| Crystal | Symmetry | Method | Remark | Formation enthalpy [eV atom⁻¹] | lab value |
|---|---|---|---|---|---|
| NiCuFe₂ | R3̄m, No. 166 | vdW-DF-cx | doubtful: it includes the strain energy of another functional's geometry | 0.09 | - |
| NbO₂ | Pa3̄, No. 205 | revPBE | doubtful: it includes the strain energy of another functional's geometry | -2.09 | NbO2 (I): formation enthalpy -794.96 kJ/mol (single crystal, 298.15 K, oxygen bomb calorimetry) |
| AuPdSn2 | P3m1 | PET-OMat-S (machine-learned potential) | - | -0.35 | - |
| Al₆NbTi | P4/mmm, No. 123 | GGA-PBEsol | doubtful: it includes the strain energy of another functional's geometry | -0.42 | - |